Formula  System  Theory  Remark  Trap depth E_c − E_t (+1/0) [eV]  Trap depth E_c − E_t (0/-1) [eV]  Trap level E_t − E_v (+1/-1) [eV]  Trap level E_t − E_v (+1/0) [eV]  Trap level E_t − E_v (0/-1) [eV]
substitutional N on the O site in amorphous In-Zn-O (In:Zn = 1:2)  nearest neighbors of the original O atom: Zn (1.94 Å), In (2.17 Å), In (2.17 Å), Zn (2.32 Å)  HSE06 (relaxed in HSE06)  a learned potential made the glass; not checked against measurements, and a related check on crystals missed; one site in one model; includes a lasting rearrangement of the glass  0.99  0.37  1.45  1.14  1.77